First-principles data

[r²SCAN] intermetallic PdCuAu5 in #65: resistivity times mean free path along worst axis = 12.8 ×10⁻¹⁶ Ω m²
[r²SCAN] CuAu8Ge2 in C2/m: resistivity times mean free path along worst axis = 15.6 ×10⁻¹⁶ Ω m²
[r²SCAN] intermetallic DyPdPb in #189: resistivity times mean free path along worst axis = 68.6 ×10⁻¹⁶ Ω m²
[r²SCAN] intermetallic Sr3Au2Sn in #123: resistivity times mean free path along worst axis = 30.2 ×10⁻¹⁶ Ω m²
[r²SCAN] intermetallic TiRhIr4 in #65: resistivity times mean free path along worst axis = 12.3 ×10⁻¹⁶ Ω m²
[r²SCAN] iron ruthenium antimonide FeRuSb4 in #10: resistivity times mean free path along worst axis = 89.1 ×10⁻¹⁶ Ω m²
[r²SCAN] intermetallic La8AuAl2 in #12: resistivity times mean free path along worst axis = 36.1 ×10⁻¹⁶ Ω m²
[r²SCAN] LaNiCuSn2 in P4/nmm: resistivity times mean free path along worst axis = 24.6 ×10⁻¹⁶ Ω m²